compound; case; functional; remark; result
amorphous HfO₂ surface with an OH density of 6.7 nm⁻²; "tetrakis(dimethylamido)hafnium adsorbed on a full inhibitor layer of benzotriazole (bound by benzotriazole + OH* → C6H4N3* + H2O; 4.2 per nm²), 1.19 nm² cell"; optB88-vdW//r2SCAN+rVV10; "not checked against measurements; one patch of a glass that a learned potential made"; energy of molecular adsorption, with negative values meaning bound -1.09 eV
TiN (100), bare; "reaction CH3S* + H2 → MeSH + H* at a full inhibitor layer of methanethiol (bound by MeSH → CH3S* + ½ H2; 6.2 per nm²), 1.78 nm² cell, gas at 10 Pa"; transition-state theory on r2SCAN+rVV10; this method missed its lab check on layers' densities and losses; "log10(k_des/s⁻¹) of the gaseous product at 250 °C 8.7; log10 of the probability of reaction per gas-surface collision at 250 °C -12.4"
dried amorphous SiO₂ surface exposing strained Si sites (free OH density 1.4 nm⁻²); "reaction [C2H6N]* + Ru(tmm)(CO)3 → [C2H6N]Ru(tmm)(CO)2* + CO (Ru(tmm)(CO)3 = tricarbonyl(trimethylenemethane)ruthenium) at a full inhibitor layer of (dimethylamino)trimethylsilane (bound by SiMe3(NMe2) → SiC3H9* + C2H6N*; 0.7 per nm²), 1.45 nm² cell"; optB88-vdW//r2SCAN+rVV10; "not checked against measurements; an unconfirmed saddle; one patch of a glass that a learned potential made; the slab has a lower form"; "transition-state energy referenced to the reactants at infinite separation 1.35 eV; energy barrier with respect to the adsorbed state 2.29 eV"